| crystal | space group | theory | energy separation ΔE to the next valence band [eV] |
|---|---|---|---|
| tetragonal Al5AuTe8 | P-42m | r2SCAN+rVV10 | 0.00 |
| Cu$_3$S$_3$TaTe | R3m | DFT-r2SCAN | 0.00 |